ScTaRuIr in F-43m, Zr substituting for Ta, 1 in 8 | r²SCAN | energy of substitution: -0.97 eV